formula & system & method & remark & D(0 K) [eV] \\
\hline
gas-phase fragmentation of the SiOF(OH)⁻ anion to F⁻ and neutral SiO(OH) & - & ωB97M-V//ωB97X-D3(BJ) & not checked against measurements & 3.95 \\
the gas-phase dissociation SnCl3(OtBu)⁻ → SnCl3 + OtBu⁻ & - & ωB97M-V//ωB97X-D3(BJ) & not checked against measurements & 3.54 \\
gas-phase dissociation c-C6H12⁺ → C6H11⁺ (SMILES [CH]1CCCCC1) + H & parent molecule: cyclohexane & ωB97M-V//ωB97X-D3(BJ) & not checked against measurements & 1.38 \\
dissociation of MoBr₂(CO)⁺ into MoBr₂ and CO⁺ in the gas phase & - & ωB97M-V//ωB97X-D3(BJ) & not checked against measurements & 7.12 \\
the gas-phase dissociation RuCp(dmpd)⁻ (rearranged) → Ru(dmpd)⁻ + Cp & dmpd: 2,4-dimethylpentadienyl & ωB97M-V//ωB97X-D3(BJ) & not checked against measurements; the ion is at best metastable & 4.38 \\
gas-phase release of a singly charged chlorine cation from TiHCl₂⁺ to form TiHCl & - & ωB97M-V//ωB97X-D3(BJ) & not checked against measurements; a ground state's spin is unsure & 8.74 \\
gas-phase dissociation Co(OAc)2⁻ (rearranged) → Co(OAc) + OAc⁻ & - & ωB97M-V//ωB97X-D3(BJ) & not checked against measurements & 2.69 \\
the gas-phase dissociation SiHFI⁺ → SiHI⁺ + F & - & ωB97M-V//ωB97X-D3(BJ) & not checked against measurements & 6.07 \\
the gas-phase dissociation IrH2Cl⁻ → IrHCl⁻ + H & - & ωB97M-V//ωB97X-D3(BJ) & not checked against measurements; includes a large, rough spin-orbit shift & 2.87 \\
the gas-phase dissociation WCp(CO)2(NO)⁻ → W(CO)2(NO) + Cp⁻ & - & ωB97M-V//ωB97X-D3(BJ) & not checked against measurements & 4.80 \\
gas-phase dissociation SnMe3(CF3)⁺ → SnMe2(CF3)⁺ + CH3 & - & ωB97M-V//ωB97X-D3(BJ) & not checked against measurements & 1.09 \\
the gas-phase dissociation AlMe(OEt)⁺ → AlMe⁺ + OEt & - & ωB97M-V//ωB97X-D3(BJ) & not checked against measurements; a structure keeps a stray imaginary mode & 4.71 \\
gas-phase dissociation 2-C4F8⁺ → CF3CFCCF3⁺ (rearranged) + F & parent molecule: (E)-octafluoro-2-butene & ωB97M-V//ωB97X-D3(BJ) & not checked against measurements & 2.51 \\
gas-phase dissociation HfCl2(OMe)2⁻ → HfCl2(OMe)⁻ + OCH3 & - & ωB97M-V//ωB97X-D3(BJ) & not checked against measurements & 4.41 \\
gas-phase dissociation SiF3(SMe)⁻ (in loosely held pieces) → SiF2(SMe) + F⁻ & - & ωB97M-V//ωB97X-D3(BJ) & not checked against measurements & 4.22 \\
gas-phase release of a singly charged fluorine cation from C₂F₃⁺ to form C₂F₂ & parent molecule: trifluorovinyl radical & ωB97M-V//ωB97X-D3(BJ) & not checked against measurements; a ground state's spin is unsure & 10.73 \\